Q: What does r2SCAN give for I6MgNaSb in P312, No. 149?
A: The bulk modulus B is 16 GPa.

Task: estimate the optB86b-vdW result for titanium niobium germanide (Ti2Nb2Ge3) in R-3m, No. 166.
Answer: DOS within ~0.2 eV of EF 0.415 states/eV per atom

Q: What does PBEsol give for NpSb in Fm-3m?
A: The largest local magnetic moment (spin contribution) is 3.598 Bohr magnetons.
In experiments on NpSb (Fm-3m), the ordered moment is 2.5 μB (for Np, 4.2 K).

Q: What does PBEsol give for the Mn-Co-Pt compound MnCo2Pt8 in C2/m, No. 12 (-2% biaxial strain in the (100) plane)?
A: The volume per atom is 13.9 Å^3/atom.

Q: What does PBEsol+SOC give for magnesium yttrium sulfide (MgY2S3) in P-3m1, No. 164?
A: The DOS within ~0.2 eV of EF is 0.272 states/eV per atom.

Q: What does MACE-MPA-0 (machine-learned potential) give for the W-Cr-Mn compound W3CrMn8 in P3m1, No. 156?
A: The G_VRH is 91.18 GPa, the Hill Young's modulus EH is 239.5 GPa, the c11 is 335.4 GPa, the c12 is 148.6 GPa, the c13 is 153.5 GPa and the c33 is 342.7 GPa.

Q: What does HSE06+D3 give for C4H12Br4CuN2 in C2/c (at 3 GPa)?
A: The volume per atom is 10.7 Å^3/atom.

Q: What does LDA give for neptunium silicide (NpSi2) in C2/c, No. 15?
A: The DOS within ~0.4 eV of EF is 1.883 states/eV per atom and the largest local magnetic moment (spin contribution) is 3.190 Bohr magnetons.

Q: What does r2SCAN+rVV10 give for ordered PbSn3Se3.5S0.5 in Cm, No. 8?
A: The hole effective mass mh* harmonically averaged over directions is 0.179 m_e.

Task: estimate the r2SCAN result for Y2Ni2CGe2 in C2/m (at 4 GPa).
Answer: calculated band gap 0.00 eV

Q: What does PBEsol+DMFT give for Ni2SSe in P-4m2?
A: The calculated band gap is 0.00 eV.

Task: estimate the HSE06@PBE result for a sheet of Ge3S4SeTe.
Answer: calculated minimum direct energy gap 1.152 eV